First-principles data

MS1 predicts that CsYIn2Br3Cl3 (P1, no. 1) has an energy of mixing from CsYIn2Cl6 and CsYIn2Br6 in the R3 structure of -1.325 meV/atom.